Computed values

| formula | symmetry | case | method | remark | result |
|---|---|---|---|---|---|
| α-quartz GeO2 | P3121 | Au on Ge's site | HSE06 hybrid DFT | - | shortest Au–O separation, defect charge 0 1.93 Å; off-center displacement of Au (charge state 0) 0.17 Å; shortest Au–O separation, defect charge -1 1.97 Å; off-center displacement of Au (charge state -1) 0.10 Å; shortest Au–O separation, defect charge -2 1.98 Å; off-center displacement of Au (charge state -2) 0.95 Å |
| YAG (YAG) | - | Au incorporated on the Al sublattice (Au_{Al}), Wyckoff 24d, CN = 4 (O), d_avg = 1.77 Å | HSE06 hybrid DFT | this charge state isn't settled | shortest Au–O separation, defect charge -1 1.96 Å; off-center displacement of Au (charge state -1) 0.56 Å; shortest Au–O separation, defect charge -2 1.98 Å; off-center displacement of Au (charge state -2) 0.60 Å |
| rhombohedral yttrium oxyfluoride | - | Au incorporated on the Y sublattice (Au_{Y}) | HSE06 hybrid DFT | this charge state isn't settled | shortest Au–O separation, defect charge +1 1.93 Å; off-center displacement of Au (charge state +1) 1.02 Å; shortest Au–O separation, defect charge 0 1.93 Å; off-center displacement of Au (charge state 0) 1.01 Å; shortest Au–O separation, defect charge -1 2.04 Å; off-center displacement of Au (charge state -1) 0.86 Å |